DFT results

Calculations on BaW4O12 (Im-3m) with r²SCAN+U yield a Ba 5d contribution to N(EF) in states per eV per Ba atom of 0.014, a W 5d contribution to N(EF) in states per eV per W atom of 0.56 and an O 2p contribution to N(EF) in states per eV per O atom of 0.042.

Calculations on CaCoAs2 (P4/nmm) with r²SCAN yield a Ca 3d contribution to N(EF) in states per eV per Ca atom of 0.28, a Co 3d contribution to N(EF) in states per eV per Co atom of 0.68, an As 4s contribution to N(EF) in states per eV per As atom of 0.018 and an As 4p contribution to N(EF) in states per eV per As atom of 0.36.

With r²SCAN, we obtain for Hf11N12 (P-1) a Hf 5d contribution to N(EF) in states per eV per Hf atom of 0.36 and a N 2p contribution to N(EF) in states per eV per N atom of 0.080.

With r²SCAN, we obtain for RhNb₈Si₂Sb₄ (I4̄2m) a Nb 4d contribution to N(EF) in states per eV per Nb atom of 0.75, a Rh 4d contribution to N(EF) in states per eV per Rh atom of 0.39, a Si 3p contribution to N(EF) in states per eV per Si atom of 0.12, a Sb 5s contribution to N(EF) in states per eV per Sb atom of 0.012 and a Sb 5p contribution to N(EF) in states per eV per Sb atom of 0.13.

With r²SCAN, we obtain for Co₂MnHf₃ (P4/mmm) a Hf 5d contribution to N(EF) in states per eV per Hf atom of 0.36, a Mn 3d contribution to N(EF) in states per eV per Mn atom of 0.96 and a Co 3d contribution to N(EF) in states per eV per Co atom of 0.19.

Calculations on Ag₄NaBr₆ (Amm2) with r²SCAN+rVV10 yield an Ag 4d contribution to N(EF) in states per eV per Ag atom of 0.43 and a Br 4p contribution to N(EF) in states per eV per Br atom of 0.49.

With r²SCAN, we obtain for IrRhMgO₆ (P3̄1c) a Rh 4d contribution to N(EF) in states per eV per Rh atom of 1.06, an Ir 5d contribution to N(EF) in states per eV per Ir atom of 1.01 and an O 2p contribution to N(EF) in states per eV per O atom of 0.43.

Calculations on Cu₂PtPd₆ (P4₂/mnm) with r²SCAN yield a Pd 4d contribution to N(EF) in states per eV per Pd atom of 1.00, a Pt 5d contribution to N(EF) in states per eV per Pt atom of 1.28 and a Cu 3d contribution to N(EF) in states per eV per Cu atom of 0.34.

Calculations on IrHfLa (P4/nmm) with r²SCAN yield a La 5d contribution to N(EF) in states per eV per La atom of 1.42, a La 4f contribution to N(EF) in states per eV per La atom of 0.12, a Hf 5d contribution to N(EF) in states per eV per Hf atom of 0.93 and an Ir 5d contribution to N(EF) in states per eV per Ir atom of 0.35.

With r²SCAN, we obtain for CaRh4O8 (R-3m) a Ca 3d contribution to N(EF) in states per eV per Ca atom of 0.014, a Rh 4d contribution to N(EF) in states per eV per Rh atom of 0.65 and an O 2p contribution to N(EF) in states per eV per O atom of 0.21.

Calculations on NiFe₄W (F4̄3m) with r²SCAN yield a W 5d contribution to N(EF) in states per eV per W atom of 0.64, a Fe 3d contribution to N(EF) in states per eV per Fe atom of 0.81 and a Ni 3d contribution to N(EF) in states per eV per Ni atom of 0.93.

Calculations on YScB4 (P6/mmm) with r²SCAN yield an Y 4d contribution to N(EF) in states per eV per Y atom of 0.60, a Sc 3d contribution to N(EF) in states per eV per Sc atom of 0.52 and a B 2p contribution to N(EF) in states per eV per B atom of 0.13.

Calculations on InPd₂Y₂ (Cmmm) with r²SCAN yield an Y 4d contribution to N(EF) in states per eV per Y atom of 0.59, a Pd 4d contribution to N(EF) in states per eV per Pd atom of 0.11, an In 5s contribution to N(EF) in states per eV per In atom of 0.024 and an In 5p contribution to N(EF) in states per eV per In atom of 0.47.

Calculations on ZnPd₄Sc₃ (R3̄m) with r²SCAN yield a Sc 3d contribution to N(EF) in states per eV per Sc atom of 0.74, a Pd 4d contribution to N(EF) in states per eV per Pd atom of 0.19 and a Zn 3d contribution to N(EF) in states per eV per Zn atom of 0.007.

Calculations on AgSc₃N (P4/mbm) with r²SCAN yield a Sc 3d contribution to N(EF) in states per eV per Sc atom of 0.95, an Ag 4d contribution to N(EF) in states per eV per Ag atom of 0.065 and a N 2p contribution to N(EF) in states per eV per N atom of 0.017.

With r²SCAN, we obtain for Y₈As₃Se₅ (R3̄m) an Y 4d contribution to N(EF) in states per eV per Y atom of 0.51, an As 4s contribution to N(EF) in states per eV per As atom of 0.004, an As 4p contribution to N(EF) in states per eV per As atom of 0.054 and a Se 4p contribution to N(EF) in states per eV per Se atom of 0.060.

With r²SCAN, we obtain for Zn₁₁MnY (C2/m) an Y 4d contribution to N(EF) in states per eV per Y atom of 0.52, a Mn 3d contribution to N(EF) in states per eV per Mn atom of 0.50 and a Zn 3d contribution to N(EF) in states per eV per Zn atom of 0.006.

Calculations on SnAlTi₆ (P6̄m2) with r²SCAN yield a Ti 3d contribution to N(EF) in states per eV per Ti atom of 0.75, an Al 3p contribution to N(EF) in states per eV per Al atom of 0.30, a Sn 5s contribution to N(EF) in states per eV per Sn atom of 0.006 and a Sn 5p contribution to N(EF) in states per eV per Sn atom of 0.21.

Calculations on Fe₂Y₃Si₃ (Cmcm) with r²SCAN yield an Y 4d contribution to N(EF) in states per eV per Y atom of 0.35, a Fe 3d contribution to N(EF) in states per eV per Fe atom of 0.76 and a Si 3p contribution to N(EF) in states per eV per Si atom of 0.079.

Calculations on ordered BaGa₁.₅Al₀.₅ (Fmmm) with r²SCAN yield a Ba 5d contribution to N(EF) in states per eV per Ba atom of 0.56, a Ga 4s contribution to N(EF) in states per eV per Ga atom of 0.005, a Ga 4p contribution to N(EF) in states per eV per Ga atom of 0.57 and an Al 3p contribution to N(EF) in states per eV per Al atom of 0.54.

Calculations on MnCuSe₄ (P2₁/c) with r²SCAN yield a Cu 3d contribution to N(EF) in states per eV per Cu atom of 0.41, a Mn 3d contribution to N(EF) in states per eV per Mn atom of 0.21 and a Se 4p contribution to N(EF) in states per eV per Se atom of 0.32.

Calculations on IrFeTiHf (F4̄3m) with r²SCAN yield a Hf 5d contribution to N(EF) in states per eV per Hf atom of 0.34, a Ti 3d contribution to N(EF) in states per eV per Ti atom of 0.47, a Fe 3d contribution to N(EF) in states per eV per Fe atom of 0.32 and an Ir 5d contribution to N(EF) in states per eV per Ir atom of 0.11.

With r²SCAN, we obtain for ZnRhMg₃ (Pmmn) a Rh 4d contribution to N(EF) in states per eV per Rh atom of 0.38 and a Zn 3d contribution to N(EF) in states per eV per Zn atom of 0.008.

Calculations on VTe₃ (P2₁/m) with r²SCAN+rVV10 yield a V 3d contribution to N(EF) in states per eV per V atom of 0.86, a Te 5s contribution to N(EF) in states per eV per Te atom of 0.009 and a Te 5p contribution to N(EF) in states per eV per Te atom of 0.28.

With r²SCAN, we obtain for CsReC₃N₃ (Fm3̄m) a Re 5d contribution to N(EF) in states per eV per Re atom of 1.01, a C 2p contribution to N(EF) in states per eV per C atom of 0.12 and a N 2p contribution to N(EF) in states per eV per N atom of 0.044.

Calculations on CaPt4Au (F-43m) with r²SCAN yield a Ca 3d contribution to N(EF) in states per eV per Ca atom of 0.56, a Pt 5d contribution to N(EF) in states per eV per Pt atom of 0.89 and an Au 5d contribution to N(EF) in states per eV per Au atom of 0.078.

Calculations on LaCa₂Sr₈ (C2/m) with r²SCAN yield a Sr 4d contribution to N(EF) in states per eV per Sr atom of 0.70, a Ca 3d contribution to N(EF) in states per eV per Ca atom of 0.56, a La 5d contribution to N(EF) in states per eV per La atom of 1.25 and a La 4f contribution to N(EF) in states per eV per La atom of 0.055.

Calculations on SnGa₁₄Mg (Amm2) with r²SCAN yield a Ga 4s contribution to N(EF) in states per eV per Ga atom of 0.098, a Ga 4p contribution to N(EF) in states per eV per Ga atom of 0.29, a Sn 5s contribution to N(EF) in states per eV per Sn atom of 0.077 and a Sn 5p contribution to N(EF) in states per eV per Sn atom of 0.29.

Calculations on BaPdAl (P213) with r²SCAN yield a Ba 5d contribution to N(EF) in states per eV per Ba atom of 0.63, a Pd 4d contribution to N(EF) in states per eV per Pd atom of 0.17 and an Al 3p contribution to N(EF) in states per eV per Al atom of 0.87.

With r²SCAN, we obtain for YNi5Si3 (Pnma) an Y 4d contribution to N(EF) in states per eV per Y atom of 0.53, a Ni 3d contribution to N(EF) in states per eV per Ni atom of 0.45 and a Si 3p contribution to N(EF) in states per eV per Si atom of 0.29.

With r²SCAN, we obtain for Hf4ZnSnN2 (P-6m2) a Hf 5d contribution to N(EF) in states per eV per Hf atom of 0.42, a Zn 3d contribution to N(EF) in states per eV per Zn atom of 0.015, a Sn 5s contribution to N(EF) in states per eV per Sn atom of 0.029, a Sn 5p contribution to N(EF) in states per eV per Sn atom of 0.22 and a N 2p contribution to N(EF) in states per eV per N atom of 0.057.

With r²SCAN, we obtain for Pt₃Lu₅ (P6₃/mcm) a Lu 5d contribution to N(EF) in states per eV per Lu atom of 0.87, a Lu 4f contribution to N(EF) in states per eV per Lu atom of 0.003 and a Pt 5d contribution to N(EF) in states per eV per Pt atom of 0.14.